First-principles data

At the r2SCAN level, orthorhombic LaYO₃ (space group Pnma) (remark: doubtful) shows a harmonic mean of the directional hole effective masses of 1.763 m_0. According to LDA, Cs2KRbTe2Se4 (space group Cm) has a harmonic mean of the directional hole effective masses of 1.362 m_0.